1. monoclinic HfO2 in P21/c, Mg on Hf's site, net spin 0 μB at charge 0 and 1 μB at charge -1: r²SCAN (remark: one charge is never the lowest (negative U); this method missed its lab check) transition level above valence band (0/-1) 0.57 eV, transition level below conduction band (0/-1) 4.01 eV
2. IGZO (ZnInGaO4) in R3m, No. 160, Er_Zn center, ordered model, charge +1, no free-carrier scattering, 1e20 defects/cm³, averaged over directions: r2SCAN + T-matrix and Boltzmann transport (remark: this method missed its lab check on dopants that give free carriers; the defect's scattering is probably a little low; the real, disordered material conducts heat much less well) lattice thermal conductivity at 300 K (with only the defect's force-constant change) 22.1 W/(m K)